With DFT (r2SCAN), we obtain for manganese mononitride in No. 194 a ΔH_f of -0.50 eV atom⁻¹.